Formula; Space group; System; Functional; Remark; Result
Cd2(SO4)(OH)2; C2/c; interstitial Cd, in the growth that favours it most; r2SCAN with HSE06 band edges; further charges may be stable; E_f(q = +1, E_F = E_VBM) -0.02 eV
rhombohedral AlPtCa2; R3m, No. 160; -; r2SCAN+rVV10; -; "principal component of the electric field gradient at the platinum site 16.2 ×10²¹ V/m²; (V_xx − V_yy)/V_zz at the Pt site 0.00"
orthorhombic Al5Ir2; Cccm, No. 66; 193Ir Mössbauer effect; DFT-r2SCAN; -; "Mössbauer quadrupole splitting of iridium -1.62 mm/s; principal component of the electric field gradient at the iridium site -9.58 ×10²¹ V/m²; (V_xx − V_yy)/V_zz at the Ir site 0.77"
rhombohedral PuLiNS; R-3m, No. 166; -; DFT-r2SCAN; -; "principal component of the electric field gradient at the lithium site 0.064 ×10²¹ V/m²; (V_xx − V_yy)/V_zz at the Li site 0.04; Li quadrupolar coupling constant C_Q (absolute value) 0.062 MHz; highest NQR transition frequency for Li 0.031 MHz; principal component of the electric field gradient at the nitrogen site -0.62 ×10²¹ V/m²; (V_xx − V_yy)/V_zz at the N site 0.33"
orthorhombic Al3Fe; Cmcm, No. 63; -; DFT-r2SCAN; The state that began with all its spins parallel has lost its moments, and lies 17 meV per spin above this order in r2SCAN, which is far less than parallel spins do in the model. So its spins don't follow the model, and none of these values can be relied on; "Néel temperature 209 K; molecular-field ordering temperature 302 K; largest spin-wave velocity 170 km s⁻¹"
FeCo2Ni; P4/mmm; -; r2SCAN + SOC; -; "magnetic anisotropy constant K 0.12 MJ/m³; magnetic anisotropy energy (MAE) 0.0081 meV per magnetic atom"
monoclinic Ba2Si3O8; P21, No. 4; -; DFT-r2SCAN; -; Fröhlich electron-phonon coupling parameter for holes 15.8
cubic Mo4InS8; F-43m, No. 216; -; DFT-r2SCAN; -; energy above the convex hull 15 meV/atom